Simulation summary

When a (11-20) slab of Ga3BN2P2 (P3m1, #156) (6.7 Å film) is calculated with r2SCAN, the VBM depth below vacuum is 5.4 eV.